Simulation summary

perovskite NiKF3; r2SCAN+U; density: 3.97 g/cm³; E_hull (compound itself excluded from the hull): -23 meV atom⁻¹; vs experimental value: density 3.99 g/cm³ (perovskite)
BiAl2O5 in Pnma; r2SCAN+rVV10; density: 6.68 g/cm³; E_hull (compound itself excluded from the hull): 50 meV atom⁻¹; cohesive energy: 5.53 eV/atom
TiU2C2 in No. 12; DFT (r2SCAN); density: 12.66 g/cm³; E_hull (compound itself excluded from the hull): 130 meV atom⁻¹; cohesive energy: 6.58 eV/atom; N(EF): 0.74 per eV per atom
Zr4Fe4Ge7 in I4/mmm; DFT (r2SCAN); density: 7.73 g/cm³; E_hull (compound itself excluded from the hull): 0 meV atom⁻¹; cohesive energy: 5.08 eV/atom; N(EF): 0.45 per eV per atom
Sc2Ag3AcO6 in No. 193; DFT (r2SCAN); density: 6.37 g/cm³; E_hull (compound itself excluded from the hull): 87 meV atom⁻¹; cohesive energy: 5.47 eV/atom
Al4Cr4V3Nb in No. 99; DFT (r2SCAN); density: 5.43 g/cm³; E_hull (compound itself excluded from the hull): 105 meV atom⁻¹; cohesive energy: 4.22 eV/atom; N(EF): 0.48 per eV per atom
Fe2MgY in No. 51; DFT (r2SCAN); density: 4.89 g/cm³; E_hull (compound itself excluded from the hull): 59 meV atom⁻¹; cohesive energy: 3.79 eV/atom; N(EF): 0.72 per eV per atom
GeTeSe in No. 11; vdW-DF-cx; density: 5.94 g/cm³; E_hull (compound itself excluded from the hull): 63 meV atom⁻¹; N(EF): 0.07 per eV per atom; vs experimental value: GeTeSe (β): density 5.2 g/cm³ (after shock compression)